Calculated properties

Within r2SCAN, Pd$_{7}$BiSb$_{2}$ in I4/mmm, tetragonal is found to have an enthalpy of formation of -0.33 eV atom⁻¹.